Simulation summary

We ran HSE06 on a (001)-oriented surface of monoclinic Fe3Si4 [C2/m] (4.4 Å thick) and found that its calculated bandgap energy is 0.00 eV.
When a (110)-oriented surface of tetragonal CoIrGe2 [P4/mmm] (6.2 Å thick) is calculated with r2SCAN, the calculated bandgap energy is 0.00 eV.
We ran HSE06 on a (010)-oriented surface of orthorhombic gallium sesquioxide [Pbcn] (5.0 Å thick) and found that its calculated bandgap energy is 2.92 eV. In the lab, bulk Ga2O3 (β, C2/m) shows an optical gap of 4.55 eV (single crystal, (010) face, UV transmission).
When a slab model of the (110) surface of MoNb4 (slab thickness ca. 10 Å, Miller indices {310} in the underlying cubic lattice, W substitution at the outermost Nb positions) is calculated with AM05, the calculated bandgap energy is 0.00 eV.
When the (001) surface of BaAgSbSe3 [P21/m] (9.0 Å film) is calculated with HSE06, the calculated bandgap energy is 2.01 eV.
We ran LDA on a (110)-oriented surface of orthorhombic In3As2Sb [Cmc2_1] (8.6 Å thick) and found that its calculated bandgap energy is 0.94 eV.
When monoclinic SbSe2 [C2/m] is calculated with HSE12s, the calculated bandgap energy is 1.24 eV.
When the (10-11) surface of Ir3Zn2 [R-3m] (9.4 Å film) is calculated with HSE06, the calculated bandgap energy is 0.00 eV.
We ran PBEsol on orthorhombic BiIn2Au3 [Cmcm] and found that its calculated bandgap energy is 0.00 eV.
We ran rVV10 on a 2D form of trigonal Y2CI2 [P-3m1] (3-layer) and found that its calculated bandgap energy is 0.49 eV.
We ran HSE06 on Si3Ge2C [Cmc21] and found that its calculated bandgap energy is 1.48 eV.
We ran LDA on rhombohedral Cd4MgSe2Te3 [R3m] and found that its calculated bandgap energy is 0.40 eV.
When a (110)-oriented surface of tetragonal ZnMoNb2 [P4/mmm] (4.6 Å thick) is calculated with HSE06, the calculated bandgap energy is 0.00 eV.
We ran HSE06 on C14 LuMg2 [P6_3/mmc] and found that its calculated bandgap energy is 0.00 eV.
When a (010)-oriented surface of orthorhombic strontium orthogermanate [Fddd] (13.0 Å thick) is calculated with HISS, the calculated bandgap energy is 4.94 eV.
When TaMoSi [P-62m] is calculated with rev-vdW-DF2, the calculated bandgap energy is 0.00 eV.